Calculated properties

gas-phase dissociative ionization e⁻ + SnCl(NMe2) → Sn(NMe2)⁺ + Cl + 2 e⁻ by CCSD(T)//ωB97X-D3(BJ) (remark: not checked against measurements) -> thermodynamic threshold energy at 0 K 10.41 eV
gas-phase ion-pair formation e⁻ + Se(vinyl)Cl → SeCl⁻ + C2H3⁺ + e⁻ by CCSD(T)//ωB97X-D3(BJ) (remark: not checked against measurements) -> thermodynamic threshold energy at 0 K 9.22 eV
gas-phase ionizing electron–GeOI2 collision yielding I + GeOI⁺ + 2e with the ion in a rearranged structure by PBE0-D3(BJ)//ωB97X-D3(BJ) (remark: not checked against measurements) -> thermodynamic threshold energy at 0 K 10.34 eV
dissociative ionization of gaseous Fe(CO)2 to Fe(CO)⁺ + CO + 2e⁻ by electron impact by B2GP-PLYP-D3(BJ)//ωB97X-D3(BJ) (remark: not checked against measurements; spin-contaminated) -> thermodynamic threshold energy at 0 K 8.51 eV
gas-phase dissociative ionization e⁻ + InMe(O2CH) → InMe + O2CH⁺ (rearranged) + 2 e⁻ by CCSD(T)//ωB97X-D3(BJ) (remark: not checked against measurements) -> thermodynamic threshold energy at 0 K 10.50 eV
OH⁻ formation from gaseous SbO(OH)2 by electron-induced ion-pair dissociation, leaving SbO(OH)⁺ by PBE0-D3(BJ)//ωB97X-D3(BJ) (remark: not checked against measurements) -> thermodynamic threshold energy at 0 K 9.98 eV
gas-phase dissociative electron attachment e⁻ + S(OMe)2 → S(OMe) + OCH3⁻ by ωB97M-V//ωB97X-D3(BJ) (remark: not checked against measurements) -> thermodynamic threshold energy at 0 K 1.25 eV
gas-phase dissociative ionization e⁻ + CaMe2 → CaMe⁺ + CH3 + 2 e⁻ by CCSD(T)//ωB97X-D3(BJ) (remark: not checked against measurements) -> thermodynamic threshold energy at 0 K 7.70 eV
gas-phase dissociative ionization e⁻ + C5F12 → n-C3F7 + C2F5⁺ + 2 e⁻, parent molecule: perfluoropentane by PBE0-D3(BJ)//ωB97X-D3(BJ) -> thermodynamic threshold energy at 0 K 12.64 eV
electron-impact ion-pair formation from gas-phase SiFClI2 giving SiClI2⁺ and F⁻ by B2GP-PLYP-D3(BJ)//ωB97X-D3(BJ) (remark: not checked against measurements) -> thermodynamic threshold energy at 0 K 10.20 eV
the gas-phase dissociative ionization e⁻ + PO2Cl → PO2⁺ + Cl + 2 e⁻ by CCSD(T)//ωB97X-D3(BJ) (remark: not checked against measurements) -> thermodynamic threshold energy at 0 K 14.12 eV
dissociative electron attachment to gas-phase LaBr producing La⁻ and Br by B2GP-PLYP-D3(BJ)//ωB97X-D3(BJ) (remark: not checked against measurements; includes a large, rough spin-orbit shift; a ground state's spin is unsure; an atom's spin-orbit lowering may be too small) -> thermodynamic threshold energy at 0 K 4.31 eV
gas-phase dissociative ionization e⁻ + SiCl(OEt) → Si(OEt)⁺ + Cl + 2 e⁻ by B2GP-PLYP-D3(BJ)//ωB97X-D3(BJ) (remark: not checked against measurements) -> thermodynamic threshold energy at 0 K 10.62 eV
gas-phase dissociative electron attachment e⁻ + Sn(tBu)(NMe2)3 → Sn(tBu)(NMe2)2⁻ + NMe2 by r²SCAN-D4//ωB97X-D3(BJ) (remark: not checked against measurements) -> thermodynamic threshold energy at 0 K 0.14 eV
dissociative electron attachment to gas-phase SbI3 yielding I⁻ and SbI2 by PBE0-D3(BJ)//ωB97X-D3(BJ) (remark: not checked against measurements) -> thermodynamic threshold energy at 0 K -0.87 eV
gas-phase dissociative electron attachment e⁻ + Al(acac) → Al⁻ + acac, acac: acetylacetonato by r²SCAN-D4//ωB97X-D3(BJ) (remark: not checked against measurements) -> thermodynamic threshold energy at 0 K 4.49 eV
gas-phase reaction e + HfHF2 → HfHF + F⁺ + 2e by ωB97M-V//ωB97X-D3(BJ) (remark: not checked against measurements; spin-contaminated) -> thermodynamic threshold energy at 0 K 24.39 eV
gas-phase dissociative electron attachment e⁻ + MoCp(allyl)(CO)2 → Mo(allyl)(CO)2 + Cp⁻ by r²SCAN-D4//ωB97X-D3(BJ) (remark: not checked against measurements; a ground state's spin is unsure) -> thermodynamic threshold energy at 0 K 2.90 eV
Cl atom elimination from TaOCl2 upon gas-phase electron capture to leave the TaOCl⁻ anion by B2GP-PLYP-D3(BJ)//ωB97X-D3(BJ) (remark: not checked against measurements) -> thermodynamic threshold energy at 0 K 3.47 eV
electron-impact ion-pair formation from gas-phase RuF(CO)2 giving Ru(CO)2⁺ and F⁻ by B2GP-PLYP-D3(BJ)//ωB97X-D3(BJ) (remark: not checked against measurements) -> thermodynamic threshold energy at 0 K 9.04 eV
the gas-phase dissociative ionization e⁻ + ZrCp2Cl → ZrCp2 + Cl⁺ + 2 e⁻ by PBE0-D3(BJ)//ωB97X-D3(BJ) (remark: not checked against measurements) -> thermodynamic threshold energy at 0 K 18.13 eV
dissociative ionization of gaseous BH(AsH3) to BH⁺ + AsH3 + 2e⁻ by electron impact by r²SCAN-D4//ωB97X-D3(BJ) (remark: not checked against measurements; a ground state's spin is unsure; a species has a lower, rearranged form; the neutral has a lower form) -> thermodynamic threshold energy at 0 K 10.40 eV
gas-phase ion-pair formation e⁻ + PH2(NEtMe) → PH2⁻ + NEtMe⁺ (rearranged) + e⁻ by CCSD(T)//ωB97X-D3(BJ) (remark: not checked against measurements) -> thermodynamic threshold energy at 0 K 6.78 eV
gas-phase dissociative electron attachment e⁻ + La(iPr-fmd)2 → La(iPr-fmd)⁻ + iPr-fmd, iPr-fmd: N,N'-diisopropylformamidinato by PBE0-D3(BJ)//ωB97X-D3(BJ) (remark: not checked against measurements) -> thermodynamic threshold energy at 0 K 4.32 eV